{"formula": "IrNiGe₂", "sg": "#11", "case": "(001) slab, spin-paired calculation", "xc": "r2SCAN+rVV10", "workfunction [eV]": 4.70}
{"formula": "Ni₃Mg₄O₈", "sg": "#65", "xc": "HSE06", "computed E_gap [eV]": 2.01}
{"formula": "ZnGeO₃", "sg": "#151", "xc": "r2SCAN", "computed E_gap [eV]": 2.88}
{"formula": "ScYSb₂", "sg": "#166", "case": "(10-14) slab", "xc": "r2SCAN+rVV10", "surface energy σ [J/m2]": 0.74}
{"formula": "InAgRe₂Ta₂Ti₂", "sg": "#51", "xc": "r2SCAN", "mean atomic volume [A^3/atom]": 17.2}
{"formula": "VNb₁₀TiB₂₄", "sg": "#164", "xc": "r2SCAN", "modulus of rigidity (G) [GPa]": 215, "modulus of elasticity [GPa]": 514}
{"formula": "Ti₂PbO₆", "sg": "#12", "xc": "HSE06", "total magnetic moment per atom [Bohr magnetons per atom]": 0.00}
{"formula": "Zn₄La₃Ba₂", "sg": "#139", "xc": "r2SCAN+rVV10", "remark": "the magnetic order is undecided", "total magnetic moment per atom [Bohr magnetons per atom]": 0.06}
{"formula": "Ag₂Tb₅Sb", "sg": "#33", "case": "(010) slab", "xc": "r2SCAN+rVV10", "surface energy σ [J/m2]": 1.20}
{"formula": "Pt₃AgF₁₆", "sg": "#2", "xc": "r2SCAN", "modulus of rigidity (G) [GPa]": 10, "modulus of elasticity [GPa]": 27}
{"formula": "TiScSb", "sg": "#139", "xc": "r2SCAN+rVV10", "modulus of rigidity (G) [GPa]": 54, "modulus of elasticity [GPa]": 137}
{"formula": "SrLi₂O₂", "sg": "#164", "xc": "r2SCAN", "crystal density [g/cc]": 3.71, "energy relative to the most stable decomposition products [meV per atom]": 71, "cohesive energy (E_coh) [eV/atom]": 4.43}
{"formula": "Zn2GaO3F", "sg": "P41", "xc": "r2SCAN", "crystal density [g/cc]": 5.83, "energy relative to the most stable decomposition products [meV per atom]": 38, "cohesive energy (E_coh) [eV/atom]": 4.16}
{"formula": "Al₄RhRa", "sg": "#51", "xc": "PBEsol", "mean atomic volume [A^3/atom]": 21.8}
{"formula": "Nb₃LaO₉", "sg": "#62", "xc": "r2SCAN", "total magnetic moment per atom [Bohr magnetons per atom]": 0.00}
{"formula": "Mn₂NbTiSi₂", "sg": "#31", "xc": "r2SCAN", "computed E_gap [eV]": 0.00}
{"formula": "Zn₅Rb₂₂As₁₀O", "sg": "#2", "case": "(010) slab", "xc": "r2SCAN+rVV10", "surface energy σ [J/m2]": 0.27}
{"formula": "BeGe2Si28N40", "sg": "Pm", "xc": "r2SCAN", "computed E_gap [eV]": 3.85}
{"formula": "ZnCdP₄", "sg": "#20", "xc": "r2SCAN+rVV10", "bulk modulus B0 [GPa]": 71}
{"formula": "Pt₄Co₅Mn", "sg": "#12", "case": "(510) slab", "xc": "r2SCAN", "surface energy σ [J/m2]": 1.81}
{"formula": "Sc₃KS₅", "sg": "#62", "case": "start: r²SCAN", "xc": "G₀W₀@r2SCAN", "smallest direct quasiparticle gap from G0W0 on top of r2SCAN [eV]": 2.66, "smallest vertical gap minus band gap by single-shot GW on r2SCAN orbitals [eV]": 0.00}
{"formula": "InBiSrBaSeS₄", "sg": "#36", "xc": "r2SCAN+rVV10", "bulk modulus B0 [GPa]": 47}
{"formula": "K₂B₄N₅H", "sg": "#14", "xc": "r2SCAN", "mean atomic volume [A^3/atom]": 13.6}
{"formula": "Sc₈Rb₃S₁₂", "sg": "#10", "case": "(001) slab", "xc": "RPBE", "*H₂O adsorption energy ΔE from RPBE [eV]": -0.54}